First-principles data

Crystal, Space group, Theory, Orbital moment of the most magnetic atom in PBE [μB]
AuFeCs2F6, "Fm-3m, cubic", PBE with spin-orbit coupling in second variation, -0.002